Computed values

Within r2SCAN+rVV10, tetragonal Eu2CaAsCl3 (P4/mmm) is found to have a spin polarisation of current of 100 %.

The 151Eu Mössbauer spectrum of NaEu(SO4)2 (P21/m) was studied in DFT (r2SCAN), where its isomer shift against EuF3 (Eu) equals 0.1 mm/s.

Within DFT (r2SCAN), cubic CsPo2O6 (Fd-3m) is found to have a highest NQR line (O) of 2.80 MHz.

monoclinic CdGe2Br6 (C2/m) was studied in r2SCAN+rVV10, where its density equals 4.69 g/cm³.

orthorhombic Fe2CoSnC (iron cobalt tin carbide) (Cmmm) was studied in DFT (r2SCAN), where its states at the Fermi level per eV per atom of its element (Fe 3d) equals 0.50, its states at the Fermi level per eV per atom of its element (Co 3d) equals 0.80, its states at the Fermi level per eV per atom of its element (Sn 5s) equals 0.009, its states at the Fermi level per eV per atom of its element (Sn 5p) equals 0.087 and its states at the Fermi level per eV per atom of its element (C 2p) equals 0.11.

Within DFT (r2SCAN), BaIrN (P42/mmc) is found to have a permittivity at 633 nm (ε1) of -1.6 and a permittivity at 633 nm (ε2) of 4.7.

Within r2SCAN+U, Fe2ScOsO8 (Cmmm) is found to have a mean Bader charge (Fe) of 1.96 e, a mean Bader charge (Sc) of 2.13 e, a mean Bader charge (Os) of 2.76 e and a mean Bader charge (O) of -1.10 e.

Within DFT (r2SCAN), hexagonal Th-Ru-Sn compound Th6RuSn2 (P-62m) is found to have a states at the Fermi level of 0.89 per eV per atom.